Calculated properties

Crystal & Theory & Remark & Result \\
\hline
largely disordered Zr$_{3}$Cu/a-ZrO$_{2}$ & DFT-r2SCAN & a learned potential made the glass & separated-electrode WF 3.439 eV; unrelaxed interfacial separation energy per unit area 4.220 J/m2 \\
crystalline Ni$_{3}$Tc/a-HfO$_{2}$, interfacial oxygen 4.5 nm⁻² & DFT-r2SCAN & a learned potential made the glass & separated-electrode WF 5.793 eV; unrelaxed interfacial separation energy per unit area 2.528 J/m2 \\
Nb/a-ZrO$_{2}$ & DFT-r2SCAN & a learned potential made the glass & separated-electrode WF 3.860 eV; unrelaxed interfacial separation energy per unit area 3.207 J/m2 \\
crystalline Al$_{3}$V/a-HfO$_{2}$, interfacial oxygen 4.5 nm⁻² & DFT-r2SCAN & a learned potential made the glass & separated-electrode WF 4.327 eV; unrelaxed interfacial separation energy per unit area 2.378 J/m2 \\
Nb$_{3}$Be/a-HfO$_{2}$ & DFT-r2SCAN & a learned potential made the glass & separated-electrode WF 3.882 eV; unrelaxed interfacial separation energy per unit area 3.174 J/m2 \\
crystalline Mo$_{3}$Re/a-HfSiO$_{4}$, interfacial oxygen 2 nm⁻² & DFT-r2SCAN & a learned potential made the glass & separated-electrode WF 4.645 eV; unrelaxed interfacial separation energy per unit area 2.315 J/m2 \\
Pb$_{3}$Co/a-ZrO$_{2}$ & DFT-r2SCAN & a learned potential made the glass & separated-electrode WF 3.904 eV; unrelaxed interfacial separation energy per unit area 0.284 J/m2 \\
crystalline Ir/a-HfSiO$_{4}$, interfacial oxygen 4.5 nm⁻² & DFT-r2SCAN & a learned potential made the glass & separated-electrode WF 5.998 eV; unrelaxed interfacial separation energy per unit area 0.891 J/m2 \\
Hf$_{3}$Fe/a-ZrO$_{2}$ & DFT-r2SCAN & a learned potential made the glass & separated-electrode WF 3.614 eV; unrelaxed interfacial separation energy per unit area 4.201 J/m2 \\
crystalline NbRu/a-ZrO$_{2}$, interfacial oxygen 2 nm⁻² & DFT-r2SCAN & a learned potential made the glass & separated-electrode WF 4.493 eV; unrelaxed interfacial separation energy per unit area 3.575 J/m2 \\
Y$_{3}$Ba/a-ZrO$_{2}$ & DFT-r2SCAN & a learned potential made the glass & separated-electrode WF 2.790 eV \\
Zn$_{3}$Ru/a-ZrO$_{2}$ & DFT-r2SCAN & a learned potential made the glass & separated-electrode WF 3.951 eV; unrelaxed interfacial separation energy per unit area 0.990 J/m2 \\